Computed values

| Crystal | Space group | Case | Functional | Surface energy per unit area [J/m^2] |
|---|---|---|---|---|
| Ag6MgY2 | I4/mmm | (112) surface plane | DFT (r2SCAN) | 0.99 |